Simulation summary

According to PBEsol on r2SCAN+rVV10 geometries, a perovskite SrZrO3 supercell of 8 formula units with 2 Sr replaced by La and another 1 Sr removed (lowest-energy configuration found, zero stress, space group Pm, pseudocubic axes with a ≤ b ≤ c) (remark: this method missed its lab check) has an a-axis high-frequency permittivity ε∞ of 4.72, an ε∞ (E ∥ b) of 4.73 and an optical-frequency dielectric constant for E ∥ c of 4.74.

At the r2SCAN with half a core hole level, an O atom (neighbours Ga at 1.84 Å (which has 4 O), Ga at 1.88 Å (5 O), Zn at 2.03 Å (4 O)) in amorphous In-Ga-Zn-O (In:Ga:Zn = 1:2:1) (defect-free, melt-quenched sample 5, broadened by 1 eV, energy scale aligned to the experimental peak of ZnO) (remark: not checked against measurements; a learned potential made the glass) shows an O K-edge absorption cross section at the 1st of 2 peaks of 1.35 Mb and an O K-edge XAS peak cross-section (peak 2 of 2) of 0.40 Mb.

At the PBEsol on HSE06 geometries level, Ta on Hf's site in HfO2 (Pca21) (charge -1, spin 1, about C1 symmetry) (remark: the electron may be partly the host's own) shows a total net spin on hafnium atoms of 0.31 electrons, a total net spin on oxygen atoms of 0.56 electrons and a total net spin on tantalum atoms of 1.13 electrons.

According to TASK on r2SCAN+rVV10 geometries, tetragonal (P4mm) PbZr0.5Ti0.5O3(001) sandwiched between short-circuited Pd(001) electrodes (16 cation planes thick, ending in (Zr,Ti)O2 below and PbO above, ordered alloy, fcc Pd strained to fit the film, single domain, at the top electrode) (remark: the same calculation in r2SCAN+rVV10 missed its lab check; sensitive to the k-mesh; sensitive to spin; an interface reacted; includes any change in the interface's bonding) has a change in electron barrier height on polarisation reversal (pointing away from the electrode minus towards it) of -0.32 eV.